Calculated properties

| Compound | Theory | Remark | Insulator density [g/cm³] | Insulator's optical permittivity |
|---|---|---|---|---|
| amorphous Al₀.₈Ti₀.₂O₁.₆/4H-SiC interface | r²SCAN | a learned potential made the glass | 3.04 | 3.06 |
| amorphous Sc₀.₆Hf₀.₄O₁.₇/4H-SiC interface | r²SCAN | a learned potential made the glass | 5.95 | 4.08 |
| amorphous Al₀.₈Tb₀.₂O₀.₉₁N₀.₃₉/4H-SiC interface | r²SCAN | a learned potential made the glass | 4.34 | 3.51 |
| amorphous Ca₀.₅La₀.₅O₁.₀₇N₀.₁₂/4H-SiC interface | r²SCAN | a learned potential made the glass | 4.38 | 3.83 |
| amorphous AlHoO₃/GaN interface | r²SCAN | a learned potential made the glass | 6.05 | 3.23 |
| amorphous Be₀.₈Zr₀.₂O₁.₂/GaN interface | r²SCAN | a learned potential made the glass | 3.37 | 3.21 |
| amorphous MgO₀.₆₁N₀.₂₆/4H-SiC interface | r²SCAN | a learned potential made the glass | 2.77 | 3.71 |
| amorphous ErLaO₃/GaN interface | r²SCAN | a learned potential made the glass | 7.23 | 3.98 |